| Crystal | Space group | Theory | Shortest interatomic distance involving Sr [Å] |
|---|---|---|---|
| strontium carbonate | No. 12 | HSE06 hybrid DFT | 2.430 |